First-principles data

With RPBE on r²SCAN geometries, we obtain for Zr impurity in OsAl (space group Pm-3m) (Δμi ≤ 0 and vacancy E_f ≥ 0 as the only bounds on the rich limits, no limits from other compounds) (remark: the same calculation in r2SCAN missed its lab check; this route is in doubt) an equilibrium activation energy for diffusion by the Os vacancy mechanism, relative to its most stable site (Os-rich limit) of 4.95 eV, an activation energy for Al-vacancy-mediated diffusion at equilibrium under Os-rich conditions, referenced to the most stable site of 5.57 eV, an activation energy for Os-vacancy-mediated diffusion at equilibrium under Al-rich conditions, referenced to the most stable site of 3.21 eV and an equilibrium activation energy for diffusion by the Al vacancy mechanism, relative to its most stable site (Al-rich limit) of 6.73 eV.